compound  space group  system  experimental value  theory  remark  work function φ [eV]
(100)-oriented Al$_{5}$Ga surface  C2/m  d$_{slab}$ = 18.1 Å  -  PBE  -  4.0
(001)-oriented MoTa$_{6}$ surface  C2/m  d$_{slab}$ = 21.7 Å  -  PBEsol  -  3.9
Ni4GeSi  Pmn21  (100) surface, 3.7 Å film  -  PBEsol  -  4.8
(010)-oriented CNbV surface  P2$_{1}$/m  d$_{slab}$ = 4.5 Å  -  PBEsol  -  3.6
(10$\bar{1}$0)-oriented CNTi$_{2}$ surface  P$\bar{3}$m1  d$_{slab}$ = 10.4 Å  -  PBE  -  3.0
Fe$_{2}$SSe  P4mm  free-standing 2D crystal, layer count 1  -  PBE  doubtful  4.3
(0001)-oriented Mn$_{3}$Sn surface  P6$_{3}$/mmc  d$_{slab}$ = 8.5 Å  -  PBEsol  -  4.5
(100)-oriented AgAlCu surface  I4mm  d$_{slab}$ = 14.2 Å  -  PBE  -  4.1
NbSSe  P$\bar{3}$m1  free-standing 2D crystal, 2-layer  -  PBEsol  -  5.8
(11$\bar{2}$0)-oriented Li$_{2}$Si$_{3}$Zn surface  P3m1  d$_{slab}$ = 6.1 Å  -  PBEsol  -  4.2
(100)-oriented ε-Ag$_{3}$Sn surface  Pmmn  d$_{slab}$ = 9.6 Å  -  PBE+D3  -  4.4
(110)-oriented Ga$_{2}$LiRu surface  Fm$\bar{3}$m  d$_{slab}$ = 8.6 Å  -  PBEsol  -  4.3
(100)-oriented IrPtSi$_{2}$ surface  Pmn2$_{1}$  d$_{slab}$ = 7.1 Å  -  PBEsol  -  5.0
(11$\bar{2}$0)-oriented Ca$_{2}$N surface  R$\bar{3}$m  d$_{slab}$ = 8.9 Å  Ca2N (R-3m): work function = 2.6 eV (plane perpendicular to the anionic electron layer)  r2SCAN  -  2.3
(10$\bar{1}$0)-oriented hexagonal close-packed Al surface  -  d$_{slab}$ = 7.4 Å  Al (fcc, Fm-3m): work function = 4.08 eV  PBE  -  4.2
(110)-oriented bcc In surface  -  d$_{slab}$ = 7.9 Å  In (I4/mmm): work function = 4.1 eV  r2SCAN  -  4.1
(010)-oriented MgO$_{2}$Zn surface  Cmmm  d$_{slab}$ = 3.9 Å  -  PBEsol  -  4.4
Ni3Te2  P21/m  (100) surface, 12.2 Å film  -  PBE  -  4.3
RhPt  P4/mmm  (101) surface, 20.3 Å film  -  PBE  -  5.4
(001)-oriented Mg$_{2}$Si$_{2}$Zn surface  P2/c  d$_{slab}$ = 13.3 Å  -  PBE  -  3.4
In2GaAsSb2  Imm2  (010) surface, 6.6 Å film  -  LDA  -  4.8
NNb  -  (11$\bar{2}$0)-oriented film, t ≈ 9 Å, outermost Nb atoms replaced with Zr  -  LDA  -  3.9
(10$\bar{1}$1)-oriented Ag surface  R$\bar{3}$m  d$_{slab}$ = 12.3 Å  Ag (phase not stated): work function = 4.26 eV (relatively uncertain, photoemission)  PBEsol  -  4.5
khatyrkite (Al$_{2}$Cu)  -  (100) surface, d$_{slab}$ = 11.9 Å  -  LDA  -  4.6